According to DFT-r2SCAN, an O atom (bonded to 1 In and 2 Ga; 3.97 Å from the defect) at an O vacancy holding two H (charge 0; as two H on metals; the missing O was bonded to 4 In; nearest metals In at 2.1 Å, In at 2.2 Å, In at 2.4 Å, In at 2.6 Å and In at 3.8 Å) in amorphous In-Ga-Zn oxide (In:Ga:Zn = 3:1:1) (remark: not checked against measurements; a learned potential made the glass; the structure isn't a minimum in HSE06; with the core hole its sign may differ) has an initial-state O 1s core-level shift (CLS) from the mean O binding energy in the defect-free film of -0.04 eV and an initial-state O 1s core-level shift (CLS) from the same atom's binding energy in the pristine structure of -0.06 eV.
At the DFT-r2SCAN level, an O atom (bonded to 3 Ga; 2.65 Å from the defect) at interstitial H (charge -1; as H on metal; nearest metals Ga at 1.5 Å, Ga at 2.5 Å, Ga at 3.0 Å, Ga at 3.1 Å and Ga at 3.3 Å) in In-Ga-O in the amorphous phase (In:Ga at. ratio 1:2) (remark: not checked against measurements; a learned potential made the glass; usually not the lowest form at this charge; without the cell's charged background, about 0.2 eV higher per unit of positive charge; with the core hole its sign may differ) shows an initial-state O 1s core-level shift (CLS) from the mean O binding energy in the defect-free film of -0.13 eV and an initial-state O 1s core-level shift (CLS) from the same atom's binding energy in the pristine structure of 0.08 eV.
At the DFT-r2SCAN level, an O atom (bonded to 2 In and 2 Zn; 2.92 Å from the defect) at interstitial H (charge -1; as H on metal; nearest metals Zn at 1.8 Å, In at 1.9 Å, Zn at 2.3 Å, Zn at 2.9 Å and In at 3.5 Å) in amorphous In-Zn oxide (In:Zn = 2:1) (remark: not checked against measurements; a learned potential made the glass; usually not the lowest form at this charge; without the cell's charged background, about 0.2 eV higher per unit of positive charge; with the core hole its sign may differ) shows an initial-state O 1s core-level shift (CLS) from the mean O binding energy in the defect-free film of 0.17 eV and an initial-state O 1s core-level shift (CLS) from the same atom's binding energy in the pristine structure of 0.03 eV.
At the DFT-r2SCAN level, an O atom (bonded to 1 In, 1 Ga and 2 Zn; 2.64 Å from the defect) at an O vacancy holding one H (charge -1; as H on metal; the missing O was bonded to 2 In, 1 Ga and 1 Zn; nearest metals In at 1.7 Å, Ga at 2.0 Å, In at 2.4 Å, Zn at 2.7 Å and Zn at 3.4 Å) in low-density amorphous InGaZnO₄ (4.75 g/cm³) (remark: not checked against measurements; a learned potential made the glass; it may ionize in a larger cell; metals trap two of the electrons, and in HSE06 such forms are almost never as stable as charge +1; without the cell's charged background, about 0.2 eV higher per unit of positive charge; with the core hole its sign may differ) shows an initial-state O 1s core-level shift (CLS) from the mean O binding energy in the defect-free film of 0.49 eV and an initial-state O 1s core-level shift (CLS) from the same atom's binding energy in the pristine structure of 0.11 eV.
According to DFT-r2SCAN, an O atom (bonded to 4 Zn; 1.99 Å from the defect) at interstitial H (charge -1; as a hydroxyl; nearest metals Zn at 2.6 Å, Zn at 2.6 Å, In at 2.7 Å, In at 2.7 Å and Zn at 3.0 Å) in In-Zn-O in the amorphous phase (In:Zn at. ratio 1:1) (remark: not checked against measurements; a learned potential made the glass; it may ionize in a larger cell; metals trap two of the electrons, and in HSE06 such forms are almost never as stable as charge +1; includes a lasting rearrangement of the glass; without the cell's charged background, about 0.2 eV higher per unit of positive charge; with the core hole its sign may differ) has an initial-state O 1s core-level shift (CLS) from the mean O binding energy in the defect-free film of 0.17 eV and an initial-state O 1s core-level shift (CLS) from the same atom's binding energy in the pristine structure of 0.11 eV.
According to DFT-r2SCAN, an O atom (bonded to 4 Ga; 3.86 Å from the defect) at interstitial H (charge -1; as H on metal; nearest metals Ga at 1.5 Å, Ga at 2.7 Å, Ga at 2.8 Å, Ga at 2.9 Å and Ga at 3.1 Å) in In-Ga-O in the amorphous phase (In:Ga at. ratio 1:5) (remark: not checked against measurements; a learned potential made the glass; usually not the lowest form at this charge; without the cell's charged background, about 0.2 eV higher per unit of positive charge; with the core hole its sign may differ) has an initial-state O 1s core-level shift (CLS) from the mean O binding energy in the defect-free film of 0.07 eV and an initial-state O 1s core-level shift (CLS) from the same atom's binding energy in the pristine structure of -0.08 eV.